Ni17Fe15 (10-11) (R-3m); DFT-PBEsol; γ_surf 2.67 J/m²
Cs4Li2Cu4CoAlF24 (P2/m); r²SCAN+U; cell volume per atom 14.4 Å³/atom